Computed values

Si3CGe2 (space group P3m1), P substituting for Ge (site 2 of 2), 25% P by r²SCAN → density of states within about 0.4 eV of the Fermi energy 0.238 states/eV per atom
β-TiCl₃, neutral titanium interstitial, simulation box of 24 atoms by r2SCAN+rVV10 → density of states within about 0.4 eV of the Fermi energy 0.462 states/eV per atom, net spin magnetisation per cell 4.046 μB, maximum site-projected spin moment 1.527 μB
trigonal Ag₇In₃ (space group #156), tin substituting for indium (site 3 of 3), dopant: Sn, 11.1% by PBE+D3(BJ) (remark: doubtful) → density of states within about 0.4 eV of the Fermi energy 0.347 states/eV per atom
orthorhombic SiSn (space group #40) by GGA-PBE → density of states within about 0.4 eV of the Fermi energy 0.386 states/eV per atom
tetragonal RhNiAs (space group #129), neutral hydrogen interstitial, simulation box of 24 atoms by r²SCAN → density of states within about 0.4 eV of the Fermi energy 0.239 states/eV per atom
monoclinic PtSeTe (space group #8), sulfur substituting for selenium (site 2 of 3), 1 out of 9 by rev-vdW-DF2 → density of states within about 0.4 eV of the Fermi energy 0.350 states/eV per atom
orthorhombic NbV₃O₈ (space group #65) by r2SCAN+rVV10 → density of states within about 0.4 eV of the Fermi energy 0.398 states/eV per atom, spin polarization near the Fermi level 99.95 %, maximum site-projected spin moment 1.107 μB
hexagonal WVSe₄ (space group #187), neutral tungsten vacancy defect, simulation box of 24 atoms by PBE+D3(BJ) → density of states within about 0.4 eV of the Fermi energy 0.577 states/eV per atom, spin polarization near the Fermi level -6.04 %, net spin magnetisation per cell 3.508 μB, maximum site-projected spin moment 0.831 μB
trigonal Au₃Mg₂ (space group #164) by LAK → density of states within about 0.4 eV of the Fermi energy 0.299 states/eV per atom
tetragonal HfTiN₂ (space group #123), carbon substituting for nitrogen (next to 2 Hf and 4 Ti), dopant: C, 6.25% by GGA-PBE → density of states within about 0.4 eV of the Fermi energy 0.383 states/eV per atom
1T-TiS₂, neutral sulfur interstitial, +1.5% biaxial strain in the (0001) plane, 27-atom supercell by vdW-DF-cx (remark: doubtful: the average over energy may be far from the value at the Fermi level itself, and can even change the other way) → density of states within about 0.4 eV of the Fermi energy 0.207 states/eV per atom
trigonal WZrSeTe₃ (space group #156) by PBE+rVV10L → density of states within about 0.4 eV of the Fermi energy 0.447 states/eV per atom